Formula & Symmetry & Case & Theory & Remark & Net spin moment of the cell [μB] & Largest spin moment on one atom [μB] \\
\hline
WSTe & P6̄m2, hexagonal & V_W (q = 0) (next to 6 S), 24 atoms per supercell & rVV10 & doubtful: the moment doesn't fit the electron count, so bands are partly filled on this k-mesh & 1.309 & 0.121 \\
ordered Rb₀.₅Na₀.₅TaO₃ & P4/mmm, tetragonal & V_O (q = 0) (2-fold site), 30 atoms per supercell & MS-B86bl & doubtful: the moment doesn't fit the electron count, so bands are partly filled on this k-mesh & 1.214 & 0.181 \\
CsVN2 & Fd-3m & neutral V vacancy, 32-atom cell & mBEEF & - & 5 & 0.457 \\
TaKO₃ & Cmmm, orthorhombic & V_Ta (q = 0), 40 atoms per supercell & r²SCAN & - & 1 & 0.316 \\